{"formula": "ZrReS4", "sg": "C2/m", "case": "sheet, 2 layers", "xc": "LDA", "work function [eV]": 5.85}
{"formula": "(010)-oriented CaSn2Se3 surface", "sg": "C2/m, monoclinic", "case": "thickness t = 6.3 Å", "xc": "HSE06", "remark": "doubtful", "work function [eV]": 4.73}
{"formula": "HfPdNiAl", "sg": "P-6m2", "case": "(11-20) surface, 4.1 Å film", "xc": "PBEsol", "work function [eV]": 4.48}
{"formula": "Sc5Cu4Al", "sg": "P4/mmm", "case": "(110) surface, 9.1 Å film", "xc": "PBEsol", "work function [eV]": 3.63}